DFT results

| formula | space group | system | functional | remark | result |
|---|---|---|---|---|---|
| amorphous Ga-Zn oxide (Ga:Zn = 2:1) | - | Ga atom (bonded to 4 O at 1.82 to 1.98 Å), defect-free, quenched sample 2 | HSE06 on r2SCAN geometries | such values missed their lab check; a learned potential made the glass | C_Q(⁷¹Ga) 27.6 MHz |
| rutile SnO2 | P42/mnm | F on O's site, charge +1, no free-carrier scattering, 1e20 defects/cm³ | HSE06 (partly with r2SCAN force constants) + T-matrix and Boltzmann transport | the same calculation in r2SCAN missed its lab check on dopants that give free carriers; the defect's scattering is probably a little low | mean phonon scattering rate at 1.5 THz due solely to defect-induced IFC changes 0.21 ns⁻¹; mean phonon scattering rate at 2 THz due solely to defect-induced IFC changes 0.87 ns⁻¹; mean phonon scattering rate at 3 THz due solely to defect-induced IFC changes 8.6 ns⁻¹; mean phonon scattering rate at 4 THz due solely to defect-induced IFC changes 15 ns⁻¹; mean phonon scattering rate at 6 THz due solely to defect-induced IFC changes 24 ns⁻¹; mean phonon scattering rate at 8 THz due solely to defect-induced IFC changes 43 ns⁻¹ |
| monoclinic HfO2 | P21/c | Sn on Hf's site next to a vacancy of O, on the O site with 3 Hf neighbours at a mean 2.08 Å, net spin 1 μB at charge +1 and 0 μB at charge 0 | r2SCAN + one-dimensional multiphonon theory with HSE06 coupling | one charge is never the lowest (negative U); the host also self-traps holes; such values missed their lab check badly, and real capture can be far faster | hole capture cross-section σp at 300 K via direct multiphonon emission, defect charge q = 0 before capture 1e-16 cm² |
| aqueous oxidation of the Si-P bond of SiH2(OH)-PH2 (a cluster model of phosphorus-doped silicon) by H2O2 | - | alternative path (not the lowest found) via multi-step oxidation, 3 extra explicit waters, 1 M etchant | DLPNO-CCSD(T)/CBS//B3LYP-D4 plus ωB97M-V/SMD solvation | this method missed its lab check | overall free-energy barrier ΔG‡ (25 °C, largest climb from the reactants or any earlier minimum) 109.4 kJ mol⁻¹ |
| Si₃Ge (P-4m2) doped with tin to 1.9×10²⁰ cm⁻³ (1.56% of the germanium sites) | - | ordered alloy phase, periodic dopants in the neutral charge state, undoped r2SCAN lattice vectors, spin-orbit effects omitted | r2SCAN meta-GGA | not checked against measurements | number of free carriers per dopant atom in the host bands 0.00 |
| Ga₂LuNi | No. 63 | r²SCAN geometry, a < c < b setting | LAK | - | specific Sharvin conductance, (001) plane 0.365 ×10¹⁵ S/m²; specific Sharvin conductance, (100) plane 0.557 ×10¹⁵ S/m²; specific Sharvin conductance, (010) plane 0.373 ×10¹⁵ S/m²; specific Sharvin conductance, (110) plane 0.539 ×10¹⁵ S/m²; specific Sharvin conductance, (101) plane 0.523 ×10¹⁵ S/m²; specific Sharvin conductance, (011) plane 0.411 ×10¹⁵ S/m² |
| 4H-silicon carbide | - | vacant Si lattice site, 4H, hexagonal silicon site, +2 charge state, defect density 1e20 cm⁻³, electron-phonon scattering neglected, isotropic average | HSE06 (partly with r2SCAN force constants) + T-matrix and Boltzmann transport | the same calculation in r2SCAN missed its lab check on dopants that give free carriers; the defect's scattering is probably a little low; the change in the bonds probably reaches beyond the atoms calculated; from a small supercell, whose images affect the defect strongly; a lower structure may have been missed; this charge state may not be the stable one | lattice contribution to the thermal conductivity at 200 K 201 W/(m K); lattice contribution to the thermal conductivity at 400 K 106 W/(m K); lattice contribution to the thermal conductivity at 600 K 77.5 W/(m K) |
| GaN in the layered hexagonal phase, with the layers constrained to be flat | - | in-plane lattice fixed to that of wurtzite (0001) at -2% biaxial strain | r2SCAN+rVV10 | - | effective coordination number around Ga 3.0; average bond length of Ga 1.797 Å; effective coordination number around N 3.0; average bond length of N 1.797 Å |
| wurtzite AlN in which Si replaces 4.17% of the cations and C replaces 4.17% of the anions | - | zero stress, one Al₄₆Si₂C₂N₄₆ special quasirandom structure (SQS) | r2SCAN+rVV10 | - | average Bader charge per Al atom 2.50 e; average Bader charge per Si atom 3.09 e; average Bader charge per N atom -2.50 e; average Bader charge per C atom -3.05 e |
| amorphous In-Zn-O with In:Zn = 2:1 | - | 14 non-hydroxyl O atoms (those within 4 Å of the defect) at interstitial H (charge +1; as a hydroxyl; nearest metals Zn at 2.3 Å, In at 2.6 Å, In at 2.7 Å, In at 2.8 Å and In at 2.8 Å) | r2SCAN meta-GGA | not checked against measurements; a learned potential made the glass; without the cell's charged background, about 0.2 eV higher per unit of positive charge | average defect-induced change in the initial-state O 1s binding energy of the same atoms 0.15 eV |
| non-crystalline Ta₂O₅ with 4.7 surface OH groups per square nanometer | - | reaction O-[C3H9Si]* + MoCl5 → O-MoCl4* + [C3H9Si]Cl at a full inhibitor layer of (dimethylamino)trimethylsilane (bound by SiMe3(NMe2) + H* → SiC3H9* + C2H7N; 3.9 per nm²), less one molecule per cell,, 1.27 nm² surface unit cell | r2SCAN+rVV10 | not checked against measurements; one patch of a glass that a learned potential made; the slab has a lower form | ETS − E(separated reactants) 2.01 eV; ΔE‡ (from the adsorbed state) 2.53 eV; reaction energy from the separated reactants to the adsorbed products 0.19 eV; overall energy change of reaction from isolated reactants to isolated products -0.23 eV |
| monoclinic (P21/c) HfO₂ supercell with 12.5 Al atoms per 100 cation sites and 3.12 compensating vacancies per 100 O sites, with the dopants filling consecutive cation planes stacked along [001] of the polar phase | - | fully relaxed Hf₂₈Al₄O₆₂ supercell | DFT (PBEsol) | not checked against measurements | total energy relative to the ferroelectric orthorhombic phase (Pca21) -38.2 meV per formula unit |
| FeB-type PtY | No. 62 | structure optimized with r2SCAN, axes chosen so that a > c > b | HSE06 hybrid DFT | - | a-axis ρ₀λ figure of merit in the constant-mean-free-path approximation 14.4 ×10⁻¹⁶ Ω m²; ρλ along the b axis at constant λ 13.4 ×10⁻¹⁶ Ω m²; ρ₀λ product along c (constant mean free path approximation) 24.7 ×10⁻¹⁶ Ω m²; product of bulk resistivity and electron mean free path ρ0λ (constant λ, conductivity averaged over directions) 16.3 ×10⁻¹⁶ Ω m² |
| TiN/Al₀.₆₇Sc₀.₃₃N/TiN stack in short circuit ((0001)-oriented wurtzite film, Ti-terminated (111) electrodes) | - | 8 cation planes thick, ordered alloy with zigzag chains of the rarer cation, rock-salt TiN strained to fit the film, abrupt single-domain model, with 2/3 N added for each outermost cation at its top interface | PBEsol on r2SCAN+rVV10 geometries | not checked against measurements; the electrode is strained by up to 5.6%; an electrode reconstructed | ferroelectric modulation of the two-interface mean electron barrier (P↑ minus P↓) -0.55 eV; energy difference between the two polarisation directions (upward minus downward) -1.88 J m⁻² |
| the gas-phase reaction SeMe(SiH3) → SeMe + SiH3 | - | - | ωB97M(2)//PBE0-D3(BJ) | - | bond dissociation enthalpy at 298 K 311.2 kJ mol⁻¹ |
| CH₃C(ads) layer on TiSi₂(131) (C54 phase, Si/Ti-term., a < b < c) | - | 1.11 nm² surface supercell | rev-vdW-DF2 | not checked against measurements | mean energy of formation per adsorbate from CH₄(g) and H₂(g) at 8.1 per nm² 1.64 eV; mean energy of formation per adsorbate from CH₄(g) and H₂(g) at 9.0 per nm² 1.84 eV; mean energy of formation per adsorbate from CH₄(g) and H₂(g) at 10.0 per nm² 2.02 eV |
| amorphous Si3N4 with 4.3 NH2 and 4.3 NH per nm² | - | reaction N-H* + Ru(dmpd)2 → N-Ru(dmpd)* + Hdmpd (Ru(dmpd)2 = bis(2,4-dimethylpentadienyl)ruthenium), 1.16 nm² cell | HSE06-D3(BJ)//r2SCAN+rVV10 | r2SCAN+rVV10 missed its lab check on barriers; its edge-sharing tetrahedra may be unusually reactive; one patch of a glass that a learned potential made; the slab has a lower form | ΔE‡ (from the adsorbed state) 1.28 eV; ETS − E(separated reactants) 0.27 eV |
| formation of the CO⁺/RhH(CO)⁻ ion pair in electron collisions with free RhH(CO)₂ molecules | - | - | ωB97M-V//ωB97X-D3(BJ) | not checked against measurements | thermochemical threshold at 0 K 14.47 eV |
| Si(nPr)Cl3 adsorbed on amorphous Al2O3 with 7.2 OH per nm² | - | adsorbed as the whole molecule, 0.90 per square nanometre | ωB97M-V//r2SCAN+rVV10 | not checked against measurements; one small patch, and a learned potential made the glass; the surface is metastable, as it has a lower form; at best metastable, as a reacted form is lower in r2SCAN+rVV10; a bond of the surface opens | binding energy to the surface (negative if bound) -1.09 eV |
| bare (110) face of tungsten | - | bis(ethylcyclopentadienyl)ruthenium adsorbed on a full inhibitor layer of aniline (bound by aniline → C6H6N* + ½ H2; 2.0 per nm²), 1.48 nm² surface unit cell | r2SCAN+rVV10 | - | closest approach of the molecule's H to any surface W atom 2.61 Å; precursor Ru height above the top non-hydrogen atom of the undisturbed layer 2.9 Å; sum of the Bader net atomic charges over the adsorbed molecule -0.06 e |
| intermediate in the aqueous cleavage of the Ga-O bond of Ga(OH)2(H2O)-OZn(OH)(H2O)2 (a cluster model of an oxide of In, Ga, Zn or Sn, such as IGZO or ITO) by HF with H3O⁺ | - | 3 further explicit waters, etchant at 1 mol/L, its parts already together, a path on which the metal first binds the new group; at this point: with the bond whole and a new group other than water on the metal | ωB97M-V/SMD//B3LYP-D4 | - | bond order (Wiberg) of the Ga–O linkage to the departing fragment 0.60; IAO partial charge of the central Ga 1.40 e; q_IAO(leaving O) -0.94 e; Wiberg index of the Ga–F bond just formed 0.53 |
| cubic yttrium oxide | No. 206 | Li at an interstitial site, μi = μi(pure element) for every species | rev-vdW-DF2 with HSE06 band edges | a lower state may be missing; not checked against measurements | midgap formation energy -0.83 eV; defect charge state q (EF at midgap) 1 e |
| nickel | No. 225 | substitutional P atom | DFT (PBEsol) | the same calculation in RPBE missed its lab check | isotropic elastic dipole (positive for lattice expansion) -1.3 eV |
| gas-phase reaction HfCp2Cl2 + SiH(NH2)3 → HfHCpCl2 + Si(NH2)3(cyclo[CHCHCHCHCH]) | - | second reactant: a molecular model of a hydride on nitride; surface modeled: silicon nitride | ωB97M-V//ωB97X-D3(BJ) | not checked against measurements | reaction enthalpy ΔHr (298 K) 149.1 kJ mol⁻¹; Gibbs free energy change for the reaction at 100 °C and 1 bar 136.7 kJ mol⁻¹; Gibbs free energy change for the reaction at 200 °C and 1 bar 133.9 kJ mol⁻¹; Gibbs free energy change for the reaction at 300 °C and 1 bar 131.1 kJ mol⁻¹; Gibbs free energy change for the reaction at 400 °C and 1 bar 128.3 kJ mol⁻¹ |